Simulation summary

Q: What does HISS give for the (110) surface of Zr4TiC5 [I4/mmm] (9.2 Å film) (remark: doubtful: it includes the strain energy of another functional's geometry)?
A: The surface energy σ is 1.71 J/m².

Task: estimate the PBEsol result for WRu$_2$Si [#123].
Answer: Debye characteristic temperature from elastic data 481.9 K

Task: estimate the LDA result for ScCoRhSn [Pmmm].
Answer: net spin moment 0.15 μB per atom

Q: What does rVV10 give for SbSeCl [#12]?
A: The cell volume per atom is 28.0 A^3/atom.

Task: estimate the rVV10 result for a sheet of MoO2Cl2 [Cc] (1 layer) (remark: doubtful).
Answer: directionally averaged hole effective mass (harmonic mean) 2.040 m_0

Task: estimate the HSE06 result for As$_{Ni}$ in Ti$_2$Ni [#227] (site fraction 1/8).
Answer: substitution energy -0.87 eV

Task: estimate the PET-OMat-S (machine-learned potential) result for CaMgLa$_4$Se$_6$ [#10].
Answer: polycrystalline shear modulus in the Voigt-Reuss-Hill approximation 28.32 GPa, E$_{VRH}$ 72.97 GPa, ω$_{max}$(Γ) of the simulation cell 202.4 cm⁻¹, Voigt-Reuss-Hill Poisson ratio ν$_{VRH}$ 0.288, longitudinal wave velocity of the polycrystalline aggregate 4.123 km/s and aggregate shear-wave velocity V$_S$ 2.248 km/s

Q: What does r²SCAN give for the (100) facet of AgCu$_2$Al$_2$ [#127] (3.6 Å thick)?
A: The near-Fermi-level density of states (DOS, window half-width ≈ 0.2 eV) is 0.305 states/eV per atom.

Q: What does PBEsol give for MgCdZn$_2$Se$_3$S [#8]?
A: The calculated VBM–CBM gap is 1.15 eV.

Task: estimate the r²SCAN+rVV10 result for Ta substituting for Ti (3-fold site) in WTiC2 [P31m] (1 in 9).
Answer: near-Fermi-level density of states (DOS, window half-width ≈ 0.4 eV) 0.415 states/eV per atom

Task: estimate the HSE06 result for InGa$_2$As$_3$ [#20].
Answer: calculated VBM–CBM gap 0.86 eV

Q: What does r²SCAN+SOC give for As$_{Ge}$ in Ti$_5$Ge$_2$Bi [#69] (site fraction 1/8) (remark: doubtful: it includes the strain energy of another functional's geometry)?
A: The substitution energy is -0.81 eV.

Task: estimate the r²SCAN result for the (100) facet of Zr$_2$PtSi$_2$ [#127] (6.3 Å thick).
Answer: surface energy σ 1.92 J/m²

Q: What does HSE06 give for NbFeP [#62]?
A: The calculated VBM–CBM gap is 0.00 eV.

Q: What does r²SCAN give for the (100) facet of cupric molybdate [#63] (8.4 Å thick) (remark: doubtful)?
A: The largest local spin magnetic moment μ$_{spin}$ is 0.487 μB.

Q: What does r²SCAN+D3(BJ)-ATM give for the (110) facet of CdHg$_2$Se$_2$Te [#36] (19.8 Å thick)?
A: The calculated VBM–CBM gap is 0.64 eV.

Q: What does PBEsol give for the (101) facet of Y$_3$Pt$_2$Ni [#123] (13.0 Å thick)?
A: The electron work function is 3.63 eV.

Q: What does PBEsol give for Si$_{Ga}$ in AuCu$_2$GaTe$_4$ [#121] (site fraction 1/4)?
A: The substitution energy is 0.53 eV.

Q: What does optB88-vdW give for the (100) surface of MgLaSn [P4/nmm] (13.8 Å film)?
A: The surface energy σ is 1.08 J/m².

Q: What does PBEsol give for neutral O$_{i}$ in Ti$_2$Mo$_6$CN$_3$ [#5] (calculated in a cell of 36 atoms)?
A: The near-Fermi-level density of states (DOS, window half-width ≈ 0.4 eV) is 0.487 states/eV per atom.

Task: estimate the HSE06 result for chalcopyrite Ga$_{0.5}$Al$_{0.5}$As.
Answer: calculated largest energy gap near the Fermi level 2.081 eV and calculated energy gap between occupied and unoccupied states 2.081 eV

Q: What does HSE06 give for the (100) facet of Ti$_5$InBi$_2$ [#140] (10.6 Å thick) (remark: doubtful: it includes the strain energy of another functional's geometry)?
A: The surface energy σ is 1.41 J/m².

Task: estimate the PBEsol result for KNa2BO3 [Pmmn].
Answer: calculated largest energy gap near the Fermi level 2.901 eV and calculated energy gap between occupied and unoccupied states 2.901 eV

Task: estimate the HSE06 result for InGaAl4Sb6 [Cm].
Answer: calculated VBM–CBM gap 1.24 eV